Calculated properties

We ran transition-state theory on PBEsol with r²SCAN+rVV10's prefactor on a single Pd adatom on Ir(100) (remark: the same calculation in r2SCAN+rVV10 missed its lab check on barriers; the prefactor is assumed, and may be tenfold off) and found that its rate per path of exchange with a surface atom (25 °C) is 6.9e-15 s⁻¹, its rate per path of exchange with a surface atom (100 °C) is 1.5e-09 s⁻¹, its rate per path of exchange with a surface atom (250 °C) is 0.0019 s⁻¹ and its rate per path of exchange with a surface atom (400 °C) is 4.6 s⁻¹.

We ran transition-state theory on r²SCAN+rVV10 with PBEsol's prefactor on one adsorbed Hf atom on an Pd(100) substrate (remark: this method missed its lab check on barriers; the slab's magnetism may be an artefact; the prefactor is assumed, and may be tenfold off) and found that its rate per path of exchange with a surface atom (25 °C) is 4100 s⁻¹, its rate per path of exchange with a surface atom (100 °C) is 230000 s⁻¹, its rate per path of exchange with a surface atom (250 °C) is 2.4e+07 s⁻¹ and its rate per path of exchange with a surface atom (400 °C) is 3.1e+08 s⁻¹.

We ran transition-state theory on RPBE with r²SCAN+rVV10's prefactor on a single molybdenum adatom on Al(111) whose surface layer is a quarter W (remark: not checked against measurements; the adatom is partly embedded, or the surface buckles under it; the added element's arrangement is assumed; the prefactor is assumed, and may be tenfold off) and found that its rate per path of exchange with a surface atom (25 °C) is 0.058 s⁻¹, its rate per path of exchange with a surface atom (100 °C) is 42 s⁻¹, its rate per path of exchange with a surface atom (250 °C) is 78000 s⁻¹ and its rate per path of exchange with a surface atom (400 °C) is 5e+06 s⁻¹.

When a single tungsten adatom on gold (111) subjected to 1.5% in-plane biaxial compression is calculated with transition-state theory on r²SCAN+rVV10 (remark: not checked against measurements; the adatom is metastable, as it's lower once it enters or rearranges the surface; the prefactor is assumed, and may be tenfold off), the rate per path of exchange with a surface atom (25 °C) is 1.8e+07 s⁻¹, the rate per path of exchange with a surface atom (100 °C) is 1.8e+08 s⁻¹, the rate per path of exchange with a surface atom (250 °C) is 2.5e+09 s⁻¹ and the rate per path of exchange with a surface atom (400 °C) is 1.1e+10 s⁻¹.